Computed values

formula	space group	system	theory	volumetric strain [%]
MgZn₂O₃	R3, #146	pressurized to 10 GPa	DFT (PBEsol)	-6.188
SnC	P63mc	at 4 GPa	DFT (PBEsol)	-2.726
calcite-type ScBO3	R-3c	at 6 GPa	DFT (PBE)	-3.525
rutile germanium dioxide	P4₂/mnm, #136	pressurized to 6 GPa	DFT (PBEsol)	-2.455
AlYO₃	P3m1, #156	pressurized to 2 GPa	DFT (PBEsol)	-2.334
In4NPAs2	P-42m	at 2 GPa	DFT (PBEsol)	-2.606
ZrWSiN	R3m, #160	pressurized to 20 GPa	DFT-LDA	-7.619
Pb₂HfSnO₆	P4/mmm, #123	pressurized to 5 GPa	DFT (PBE)	-2.921
LiICl₂	R3̄m, #166	pressurized to 3 GPa	PBE+D3(BJ)	-17.12
silver copper sulfide (AgCuS)	Cmcm, #63	pressurized to 5 GPa	DFT (PBEsol)	-10.43
Cs₂CuAsBr₆	P4/mmm, #123	pressurized to 1.5 GPa	DFT (PBEsol)	-4.417
lutetium niobate (LuNbO₄)	P4̄m2, #115	pressurized to 12 GPa	r2SCAN meta-GGA	-5.438
SrMnSi₂	I4/mmm, #139	pressurized to 8 GPa	DFT (PBE)	-10.86
hexagonal ReB2	P63/mmc	at 3 GPa	r2SCAN meta-GGA	-0.836
IrCo2	P3m1	at 6 GPa	DFT (PBE)	-2.352
V₈CN	P4/mmm, #123	pressurized to 9 GPa	DFT (PBE)	-3.728
SnTiC₂	R3̄m, #166	pressurized to 3 GPa	DFT (PBEsol)	-1.394
Mo5B2Si	I4/mcm	at 2.5 GPa	r2SCAN meta-GGA	-0.870
HfGeSi2O8	P3m1	at 1.5 GPa	r2SCAN meta-GGA	-1.184
La4InSnSi4	P4/m	at 1.5 GPa	DFT (PBE)	-2.375
BaSrZr₂O₆	P4/mmm, #123	pressurized to 4.5 GPa	r2SCAN meta-GGA	-2.545
ordered GaAs₀.₅Sb₀.₅	P4̄m2, #115	pressurized to 1 GPa	DFT (PBEsol)	-1.659
Li2Mn3GaO8	R-3m	at 8 GPa	r2SCAN meta-GGA	-4.681
NbGa₃	I4/mmm, #139	pressurized to 15 GPa	DFT (PBEsol)	-8.517